Compound  Method  Remark  Q along [1-10] (formation + migration) [eV]  Q along [11-1] (formation + migration) [eV]  Activation energy in the easiest direction minus the bulk value [eV]  Qgb,min − Q_bulk + E_seg [eV]
Si diffusion along the Σ3 (112)[1-10] symmetric tilt grain boundary in fcc Rh  PBEsol  the same calculation in r2SCAN missed its lab check  1.94  2.41  -1.30  -1.72